## chalcopyrite copper gallium selenide, neutral Vac_Se, μ_Se at the Se-rich limit
DFT (r2SCAN) results
formation energy: 2.89 eV